First-principles data

Crystal & Space group & Case & Theory & Remark & Result & experimental value \\
\hline
Ga2In2Se3Te & Pm, No. 6 & 2D sheet, 2 layers & HISS & doubtful & conduction band minimum below the vacuum level 4.26 eV & - \\
Ti4NbGa3 & I4/mmm & (100) surface, 8.7 Å film & PET-OMAD-S (machine-learned potential) & - & surface energy σ 1.78 J/m^2 & - \\
SrSbO2Cl & P21/m & - & PBEsol & - & lowest zone-centre optic mode frequency (negative when imaginary) 68.13 cm⁻¹ & - \\
Cu3AsS4 & P-43m & neutral Cu vacancy, 32-atom cell & r²SCAN & - & electronic density of states near the Fermi level (within about 0.4 eV) 0.433 states/eV per atom & - \\
Mo7V2 & P-3m1, No. 164 & neutral vanadium monovacancy (v_V), 36-atom cell & r²SCAN & - & electronic density of states near the Fermi level (within about 0.4 eV) 0.640 states/eV per atom & - \\
ZnNi8Co2 & C2/m, No. 12 & - & PBEsol+SOC & - & electronic density of states near the Fermi level (within about 0.4 eV) 1.222 states/eV per atom; maximum local spin moment 1.700 Bohr magnetons; maximum absolute m_orb over all atomic sites 0.069 Bohr magnetons & - \\
Ni2RuCoSi2 & Pmn2_1, No. 31 & - & PBEsol & - & formation energy from the elements -0.55 eV atom⁻¹ & - \\
Al2RhFe & P4/mmm, No. 123 & (110)-oriented surface, 8.2 Å film & PBEsol & - & electronic density of states near the Fermi level (within about 0.2 eV) 0.821 states/eV per atom; spin polarisation in the vicinity of the Fermi level -59.90 %; maximum local spin moment 1.931 Bohr magnetons & - \\
BiGaSn3In3 & Pmm2, No. 25 & - & PBEsol & - & Sn–neighbour distance averaged over the 12 closest atoms 3.344 Å & - \\
ordered WS1.5Te0.5 & C2/m, No. 12 & 2D sheet, 2 layers & GW (G0W0 from r²SCAN) & - & theoretical electronic band gap 1.56 eV & - \\
In2O3 & R-3 & (11-20) surface, 11.1 Å film & r²SCAN & - & ionization energy 6.97 eV & In2O3 (Ia-3): ionisation energy 8.15 eV \\
GaTlF6 & R-3, No. 148 & germanium on the thallium site (GeTl), 1 in 4 & PBEsol & doubtful & total spin moment ms of the cell 0.383 Bohr magnetons; maximum local spin moment 0.029 Bohr magnetons & - \\